Calculated properties

## AgCu3O2 (R-3m), hydrogen at an interstitial site
r2SCAN with HSE06 band edges results
charge-state transition level (0/+) referenced to the VBM: 1.39 eV
charge-state transition level (0/+) under the CBM: 0.56 eV
charge-state transition level (-/0) referenced to the VBM: 1.61 eV
charge-state transition level (-/0) under the CBM: 0.34 eV

## zinc-blende GaAs (F-43m), Be on Ga's site next to Mg on Ga's site
HSE06 hybrid DFT results
binding energy Eb for p-type limit, EF = Ev (positive if bound): -0.27 eV
binding energy Eb for EF = Ev + Eg/2 (positive if bound): -0.27 eV
binding energy Eb for n-type limit, EF = Ec (positive if bound): -0.27 eV
binding energy Eb for neutral defects (positive if bound): -0.27 eV